First-principles data

## Na2LiAu3C6 [R32]
AM05 results
electron effective mass m*: 0.32 m0

## GdLaO3 [P6_3/mmc]
r²SCAN results
electron effective mass m*: 0.48 m0

## SrAlGeH [P3m1], +2% biaxial strain in the (10-10) plane, other dimensions held
GGA-PBEsol results
electron effective mass m*: 0.22 m0

## Hf2ZrTiO8 [P-42m], +1% biaxial strain in the (001) plane
GGA-PBEsol results
remark: doubtful
electron effective mass m*: 2.59 m0

## C2I4O2Pt2 [C2/c], +1.6% biaxial strain in the (010) plane
rVV10 results
remark: doubtful
electron effective mass m*: 1.42 m0

## C9H8ClNO3 [P-1], at 6 GPa
HSE06+D3 results
electron effective mass m*: 2.07 m0

## SrSnHf2O6 [R3]
GGA-PBEsol results
electron effective mass m*: 1.33 m0

## Mg2Be3SSe4 [R3m]
r²SCAN results
electron effective mass m*: 0.39 m0

## α-zinc phosphide, -1.2% uniaxial strain along [001]
r²SCAN results
electron effective mass m*: 0.17 m0

## FrRb2SbTe4 [I-42m]
GGA-PBEsol results
electron effective mass m*: 0.46 m0

## BiPTe2S4 [P1], at 2 GPa
GGA-PBEsol results
remark: doubtful: the cells may differ in a second way, such as a distortion that only some of them made, so their differences needn't come from the stated change
electron effective mass m*: 0.63 m0

## orthorhombic beryllium silicon nitride [Pna2_1]
r²SCAN results
electron effective mass m*: 0.48 m0

## As4Te3S3 [Cm], -1.2% biaxial strain in the (001) plane
r2SCAN+D4 results
remark: doubtful
electron effective mass m*: 0.27 m0

## C10H10O4S2 [P-1], at 8 GPa
MGGAC results
electron effective mass m*: 1.21 m0

## zinc-blende cadmium sulfide [F-43m], +3% uniaxial strain along [110]
mTASK results
electron effective mass m*: 0.22 m0
measured: unstrained CdS (phase not stated): electron mass = 0.21 m_e (weighted average over directions)

## RbCO [I4/mmm]
GGA-PBEsol results
electron effective mass m*: 0.61 m0